PBEsol run on Zn3STe2 (I-4m2, no. 119) (remark: doubtful) finished: ε∞ (isotropic average) = 8.366, polarization-averaged long-wavelength refractive index = 2.892
LDA run on Ba3PbSe4 (Pm-3m) finished: ε∞ (isotropic average) = 8.078, polarization-averaged long-wavelength refractive index = 2.842, Δn (ne − no) = 0.000